Simulation summary

According to optB86b-vdW, BiMg<sub>3</sub>BaSb<sub>2</sub>Te (space group P-3m1) has a net magnetic moment μ of 0.0 μ_B/atom.
At the r2SCAN level, TiAlLa<sub>3</sub>S<sub>7</sub> (space group P6<sub>3</sub>) (remark: the magnetic order is undecided) shows a net magnetic moment μ of 0.2 μ_B/atom.
At the r²SCAN+rVV10 level, Cs4HgCdSn2 (space group P-1) shows a net magnetic moment μ of 0.0 μ_B/atom.
At the r2SCAN level, Bi<sub>2</sub>Sb<sub>2</sub>C<sub>3</sub>H<sub>6</sub>Te<sub>5</sub>Cl<sub>2</sub> (space group P1) shows a net magnetic moment μ of 0.0 μ_B/atom.
At the r²SCAN+rVV10 level, Ga<sub>4</sub>Ru (space group Im-3m) shows a net magnetic moment μ of 0.0 μ_B/atom.
According to r2SCAN, GaTmSi (space group I4<sub>1</sub>md) (remark: 4f moments left out) has a net magnetic moment μ of 0.0 μ_B/atom.
According to PBEsol, Pd<sub>4</sub>CaTe<sub>2</sub> (space group P4<sub>2</sub>/mnm) has a net magnetic moment μ of 0.0 μ_B/atom.
At the r2SCAN level, Zn<sub>4</sub>MgBa (space group P6/mmm) shows a net magnetic moment μ of 0.0 μ_B/atom.
According to r2SCAN, TlIn3Te4 (space group I422) has a net magnetic moment μ of 0.0 μ_B/atom.
According to r²SCAN+D4, cubic germanium(II) sulfide (space group Fm-3m) has a net magnetic moment μ of 0.0 μ_B/atom.
At the r²SCAN+rVV10 level, VNbO<sub>5</sub> (space group P4) shows a net magnetic moment μ of 0.0 μ_B/atom.
According to rev-vdW-DF2, Y3AlN2 (space group P63/mmc) has a net magnetic moment μ of 0.0 μ_B/atom.
According to r²SCAN+rVV10, GaEr (space group Cmcm) (remark: 4f moments left out) has a net magnetic moment μ of 0.1 μ_B/atom.
According to r2SCAN, BaAl2(CN2)4 (space group P21212) has a net magnetic moment μ of 0.0 μ_B/atom.
According to r2SCAN, GaRu<sub>2</sub>P (space group P2<sub>1</sub>) has a net magnetic moment μ of 0.0 μ_B/atom.
At the rev-vdW-DF2 level, LiMoOCl2F3 (space group C2/m) shows a net magnetic moment μ of 0.0 μ_B/atom.
At the r2SCAN level, TiPb<sub>2</sub>O<sub>4</sub> (space group P4<sub>2</sub>/mbc) shows a net magnetic moment μ of 0.0 μ_B/atom.
At the HSE06 level, CsGaSe2 (space group C2/c) shows a net magnetic moment μ of 0.0 μ_B/atom.
According to r²SCAN+U, LiCuO2 (space group Fd-3m) has a net magnetic moment μ of 0.5 μ_B/atom.
According to r2SCAN, Al<sub>3</sub>ScN<sub>4</sub> (space group Amm2) has a net magnetic moment μ of 0.0 μ_B/atom.
According to r2SCAN, beryllium diboride (space group R-3m) has a net magnetic moment μ of 0.0 μ_B/atom.
At the PBEsol level, Sc<sub>4</sub>As<sub>3</sub>Te (space group R-3m) shows a net magnetic moment μ of 0.0 μ_B/atom.
According to r2SCAN, Co<sub>3</sub>Ge<sub>7</sub> (space group Im-3m) has a net magnetic moment μ of 0.0 μ_B/atom.
At the r²SCAN+rVV10 level, Sn<sub>21</sub>Au<sub>21</sub>Pt<sub>4</sub>Sc<sub>25</sub>Sb<sub>4</sub> (space group R3m) shows a net magnetic moment μ of 0.0 μ_B/atom.
At the r²SCAN+rVV10 level, Li2BiSbSe2S2 (space group R-3m) shows a net magnetic moment μ of 0.0 μ_B/atom.
At the PBE0 level, LuCdF5 (space group R-3) shows a net magnetic moment μ of 0.0 μ_B/atom.
According to r²SCAN+rVV10, Al<sub>4</sub>Ba<sub>4</sub>Ge<sub>3</sub>Si (space group P6<sub>3</sub>/mmc) has a net magnetic moment μ of 0.0 μ_B/atom.
According to r2SCAN, Ni<sub>2</sub>CaSrH<sub>6</sub> (space group P4/nmm) has a net magnetic moment μ of 0.0 μ_B/atom.
At the r²SCAN+rVV10 level, ZrBaCl<sub>6</sub> (space group R-3) shows a net magnetic moment μ of 0.0 μ_B/atom.
At the r²SCAN+U level, aluminium orthovanadate (space group Cmcm) shows a net magnetic moment μ of 0.0 μ_B/atom.
According to r²SCAN+rVV10, SnGeTe<sub>2</sub> (space group Fd-3m) has a net magnetic moment μ of 0.0 μ_B/atom.
At the r²SCAN+rVV10 level, CuRbSe (space group P-6m2) shows a net magnetic moment μ of 0.0 μ_B/atom.